Li2RbCsBr3Cl (Amm2) by DFT (PBEsol) → highest Γ-point phonon frequency of the simulation cell 349.2 cm-1, mixing energy relative to CsRbLi2Br4 and CsRbLi2Cl4 in the Amm2 structure 8.338 meV/atom
Sr4AgLi3As4 (I-42m) by DFT-LDA → highest Γ-point phonon frequency of the simulation cell 401.4 cm-1, mixing energy relative to LiSrAs and AgSrAs in the P4/nmm structure -6.199 meV/atom
AgNCS (P2_1/m) by HSE06+D3(BJ) → highest Γ-point phonon frequency of the simulation cell 2192 cm-1
Hg2TeSe (Pmn2_1) by r2SCAN+D3(BJ) → highest Γ-point phonon frequency of the simulation cell 175.7 cm-1, mixing energy relative to HgSe and HgTe in the Pnma structure 11.39 meV/atom
Si2GeC (Cm) by r2SCAN meta-GGA → highest Γ-point phonon frequency of the simulation cell 769.9 cm-1, mixing energy relative to SiC and SiGe in the P63mc structure 277.2 meV/atom
spinel Ga2CuO4 (Fd-3m) by MACE-MPA-0 (machine-learned potential) → highest Γ-point phonon frequency of the simulation cell 577.0 cm-1
GaCdZr4 (I422) by PET-OMAD-S (machine-learned potential) → highest Γ-point phonon frequency of the simulation cell 238.3 cm-1
SrNiIn3 (Fmm2) by MACE-MPA-0 (machine-learned potential) → highest Γ-point phonon frequency of the simulation cell 203.8 cm-1
SrLuCuS3 (Cmcm) by r2SCAN meta-GGA → highest Γ-point phonon frequency of the simulation cell 307.9 cm-1
InKRb2I2Br2 (P2/m) by HSE06 hybrid DFT → highest Γ-point phonon frequency of the simulation cell 121.1 cm-1, mixing energy relative to Rb2KInBr4 and Rb2KInI4 in the P2/m structure 12.83 meV/atom
LiSi2P3 (Imm2) by PET-MAD-S 1.6 (machine-learned potential) → highest Γ-point phonon frequency of the simulation cell 515.6 cm-1
MgZn7Si4 (P-43m) by BEEF-vdW → highest Γ-point phonon frequency of the simulation cell 327.5 cm-1, mixing energy relative to Mg2Si and Zn2Si in the Fm-3m structure 1.145 meV/atom